Calculations on the (101) Rb3AsTe3 surface (space group C2/c) with r2SCAN+rVV10 yield a surface energy γ of 0.27 J/m2.

With DD-r2SCANH with spin-orbit coupling, we obtain for ZnInPS (space group R3m) an Eg^dir − Eg (DD-r2SCANH) of 0.00 eV.

Calculations on Rh3Sn2Ge (space group P-6) with DFT-r2SCAN yield a modulus of elasticity in shear of 63 GPa and an elastic modulus (E) of 166 GPa.

With DFT-r2SCAN, we obtain for TaNb5Sn2 (space group P4/mmm) a heat of formation of -0.14 eV atom⁻¹.

Calculations on VCo (space group Pm-3m) with DFT-r2SCAN yield a largest site-resolved magnetic moment of 1.56 μ_B, a μ_0M_s of 0.95 T, a modulus of the electron spin polarization P(EF) of 64 % and a min(E_non-FM) − EFM of 78 meV per magnetic atom.

With DFT-r2SCAN, we obtain for Be6TiGe2O12 (space group P-1) a heat of formation of -2.67 eV atom⁻¹.

With DFT-r2SCAN, we obtain for PrMoN3 (space group I41) (temperature: 300) a r2SCAN BTE 4ph share of heat-carrying phonon scattering at room temperature of 6.4 % and a mean free path above which phonons carry half of the heat at room temperature (Boltzmann transport, r²SCAN) of 43.5 nm.

Calculations on Cs3AgZnGaSb3 (space group P-62c) with HSE06+D3 yield a net magnetic moment μ of 0.00 μ_B/atom.

Calculations on NASICON-type BaZr4(PO4)6 with DFT-r2SCAN yield a heat of formation of -3.04 eV atom⁻¹.

Calculations on GeN2S2O8F6 (space group P21/c) with rev-vdW-DF2 yield a heat of formation of -1.35 eV atom⁻¹.

Calculations on the (0001) ZnB4N4 surface (space group P-3m1) with DFT-r2SCAN yield a WF of 4.02 eV.

With r2SCAN+DMFT at 600 K with no U on the anions, we obtain for NiCrO4 (space group Cmcm) (double counting: following, bands: r2scan, kelvin: 600, wavelength: 633) a paramagnetic band gap in the DMFT optical calculation of 2.0 eV and an optical absorption coefficient α at λ = 633 nm (DMFT) of 0.0 per μm.